## ZrSn2TeSSe4 (Cm)
r2SCAN+D3(BJ) results
energy of formation: -0.72 eV/atom

## monoclinic SrAg2Te2 (C2/c, no. 15)
GGA-PBEsol results
energy of formation: -0.63 eV/atom

## hexagonal BaAgSi (P6_3/mmc, no. 194)
r2SCAN+SOC results
energy of formation: -0.34 eV/atom

## tetragonal FeIr2Rh (I4/mmm, no. 139)
r2SCAN+rVV10 results
energy of formation: -0.08 eV/atom

## rhombohedral PbBi2S4 (R-3m, no. 166), 2D slab, 1L nanosheet
BEEF-vdW results
energy of formation: -0.46 eV/atom

## triclinic Rb2Al2Se3S (P1, no. 1)
HSE results
energy of formation: -1.33 eV/atom

## tetragonal Sc3SnO (P4/mbm, no. 127)
HSE results
remark: doubtful: it includes the strain energy of another functional's geometry
energy of formation: -1.56 eV/atom

## monoclinic La8PdSn2 (C2/m, no. 12)
AM05 results
remark: doubtful: it includes the strain energy of another functional's geometry
energy of formation: -0.43 eV/atom

## TiTaNb3 (C2/m)
MACE-MPA-0 (machine-learned potential) results
energy of formation: 0.01 eV/atom

## orthorhombic ZnO (Pbca, no. 61)
GGA-PBEsol results
energy of formation: -1.43 eV/atom
experiment: ZnO (P63mc): formation enthalpy = -348.28 kJ/mol, or -1.8048 eV/atom (298.15 K)

## tetragonal Y2RuNi (P4/mmm, no. 123)
GGA-PBEsol results
energy of formation: -0.34 eV/atom

## orthorhombic Ti3Se (Cmcm, no. 63)
r²SCAN results
energy of formation: -0.71 eV/atom

## Ta3W2Ru (P4/mmm)
optB88-vdW results
remark: doubtful: it includes the strain energy of another functional's geometry
energy of formation: -0.24 eV/atom

## tetragonal TiRuPtAl (P4mm, no. 99)
GGA-PBEsol results
energy of formation: -0.88 eV/atom

## monoclinic Na2Ge2BiSbTe6 (Cm, no. 8)
PET-MAD-S 1.6 (machine-learned potential) results
energy of formation: -0.41 eV/atom

## tetragonal TiNb3MoNi (I4/mmm, no. 139)
GGA-PBEsol results
energy of formation: -0.12 eV/atom

## orthorhombic Si13C (Imm2, no. 44)
AM05 results
energy of formation: 0.09 eV/atom

## tetragonal TaPt4 (I4/m, no. 87)
HSE results
remark: doubtful: it includes the strain energy of another functional's geometry
energy of formation: -0.68 eV/atom

## Ti2InGa (P4/mmm)
SevenNet-l3i5 (machine-learned potential) results
energy of formation: -0.33 eV/atom

## orthorhombic MgTa2Se4 (Pnnm, no. 58)
SOGGA results
energy of formation: -0.93 eV/atom

## monoclinic BaSr3Cu2Si4O14 (Cm, no. 8)
GGA-PBEsol results
energy of formation: -2.62 eV/atom

## tetragonal Ag2CuAl (P4mm, no. 99)
PET-MAD-S 1.6 (machine-learned potential) results
remark: doubtful: it relaxed to a cell whose proportions differ from the given one's by over 8%
energy of formation: -0.04 eV/atom

## triclinic TaNb3Ir8 (P1, no. 1)
DFT-LDA results
remark: doubtful: it includes the strain energy of another functional's geometry
energy of formation: -0.54 eV/atom

## Ru2CuAl6 (C2/m)
MACE-MPA-0 (machine-learned potential) results
energy of formation: -0.47 eV/atom

## triclinic Mg4ZnSTe2Se2 (P1, no. 1)
HSE results
energy of formation: -1.16 eV/atom

## trigonal Hf4SeSTe6 (P3m1, no. 156)
MACE-MPA-0+D3(BJ) (machine-learned potential) results
energy of formation: -0.98 eV/atom

## trigonal Mo2PtC (P-3m1, no. 164)
r²SCAN results
energy of formation: -0.17 eV/atom

## hexagonal SrTa4O11 (P6_322, no. 182)
r²SCAN results
energy of formation: -3.22 eV/atom

## tetragonal Pd5Ag4Zn (P4/mmm, no. 123)
GGA-PBEsol results
energy of formation: -0.16 eV/atom

## Ti6NiAg3Al2 (I4mm)
GGA-PBEsol results
energy of formation: -0.16 eV/atom

## ScPdAg (I4mm)
HSE results
remark: doubtful: it includes the strain energy of another functional's geometry
energy of formation: -0.68 eV/atom

## stannite Zn2CuGaSe4 (I-42m)
PET-OMAD-S (machine-learned potential) results
energy of formation: -0.56 eV/atom